Formula, Space group, Method, Remark, Energy of mixing from BaMoO3 and BaWO3 in the Pm-3m structure [meV/atom]
Ba₂MoWO₆, Fm3̄m, PBEsol, doubtful, -15.40